Simulation summary

compound  case  functional  remark  result
reaction O2* → 2 O* on Si-terminated ZrSi2(021) (axes c < a < b)  -  RPBE//rev-vdW-DF2  not checked against measurements  ΔE_rxn (species adsorbed separately) -4.64 eV
*CH3OH → *CH2OH + *H on Mo(110) predosed with oxygen to 8.0 atoms nm⁻²  supercell area of 1.12 nm²  RPBE//rev-vdW-DF2  not checked against measurements  ΔE_rxn (species adsorbed separately) 0.37 eV
the reaction Ni(iPr-dad)2* → Ni(CH3CH(CH3)NCHCHNC(CH3)CH3)(iPr-dad)* + H* on Ni/Si-terminated NiSi(010) (axes b < a < c)  iPr-dad: 1,4-diisopropyl-1,4-diazabutadiene  RPBE//rev-vdW-DF2  this method puts whole depositions too far uphill; may include a sideways shift of the top layer, which this method favours  ΔE_rxn (species adsorbed separately) 0.80 eV
chlorine-passivated Si0.5Ge0.5(100)-2×1 surface with a single Cl bonded to every dimer atom  etch step (*Ge)GeCl3 + H(g) → *Ge• + GeHCl3(g) (H• breaking the last Ge-Ge back bond; once the site has reacted with 2 Cl2), at a site with one Ge that starts bonded to Cl at 2.17, Cl at 2.17, Cl at 2.19 and Ge at 2.57 Å, whose 2.57 Å bond breaks, 1.22 nm² cell  rev-vdW-DF2//r²SCAN+rVV10  not checked against measurements; includes the strain of a crowded layer; may include the relief of strain in an etched pit; one random arrangement of the alloy  ΔE_rxn with reactants and products at infinite separation -2.79 eV; ΔE (separated reactants → adsorbed products) -3.14 eV; E_des of the gaseous product 0.35 eV
elementary step CH2NH* → CH2* + NH* over Al/Cu-terminated CuAl2(101) (θ phase)  -  rev-vdW-DF2  not checked against measurements  ΔE_rxn (species adsorbed separately) -0.33 eV
reaction W(C6H6)* → W(cyclo[CCHCHCHCHCH])* + H* on W(110)  -  optB88-vdW//rev-vdW-DF2  this method puts whole depositions too far uphill; an adsorbate's ring lies on the surface, and has nearly left its metal  ΔE_rxn (species adsorbed separately) -0.53 eV
CH* → C* + H* on N-precovered Ir(111) (3.9 N atoms/nm²)  supercell area of 1.03 nm²  optB88-vdW//rev-vdW-DF2  not checked against measurements  ΔE_rxn (species adsorbed separately) 0.75 eV
the reaction cyclo[CH2CH2CH2CH2CH2CH2]* → cyclo[CH2CH2CH2CH2CH2CH]* + H* on Rh(100)  -  r²SCAN+rVV10//rev-vdW-DF2  not checked against measurements  ΔE_rxn (species adsorbed separately) -0.19 eV